DFT results

Within r2SCAN, the recoil ejection of SiF2 from the surface of α-quartz SiO2(0001) with 9.7 F per nm² (kick along the outward normal to the group SiF2 as a whole, which has 2 Si-O bonds to the surface and whose Si lies 1.29 Å below the highest atom, 1.44 nm² cell at 0 K) is found to have a mean length of its Si-O bonds to the surface (before the kick) of 1.60 Å, a mean Si-F bond length within the group (before the kick) of 1.58 Å, a Σq_Bader of the group before the kick of 1.61 e, a pre-kick Bader charge of the kicked Si of 3.26 e and an average net atomic charge (Bader) per O atom bonded to it before the recoil is applied of -1.61 e.